Computed values

* Ge(100)-(2×1):SH,H with one SH and one H per dimer and the SH groups aligned along one side of the row, reaction S-H* + WF6 → S-WF5* + HF (first ligand exchange), A = 1.28 nm² per surface cell: r2SCAN+rVV10 transition-state interatomic distance of the H–F bond made in the reaction 1.19 angstrom, transition-state interatomic distance of the W–S bond made in the reaction 2.55 angstrom, TS bond length of the S–H bond that is cleaved 1.59 angstrom, TS bond length of the W–F bond that is cleaved 2.13 angstrom, lower bound on ν‡ (imaginary mode, absolute value) 690 1/cm